When hydrogen interstitial near the interface between monoclinic ZrO2(001) and amorphous SiO2 (in monoclinic ZrO2, 4.7 Å from interface 1, bonded to 1 O in the +1 charge state and to 3 Zr in the -1 charge state) is calculated with HSE06 hybrid DFT (remark: one site in one model; this method missed its lab check), the transition level above valence band of monoclinic ZrO2 (+1/-1) is 3.98 eV, the transition level below conduction band of monoclinic ZrO2 (+1/-1) is 1.23 eV, the transition level above valence band of amorphous SiO2 (+1/-1) is 4.53 eV and the transition level below conduction band of amorphous SiO2 (+1/-1) is 2.94 eV.